optB88-vdW//rev-vdW-DF2 predicts that CH2C(C)C(C)CH2(a) → 2 CH2CC(a) over Ru(10-15) (remark: the same calculation in rev-vdW-DF2 missed its lab check) has a transition-state energy relative to the adsorbed reactant of 0.87 eV.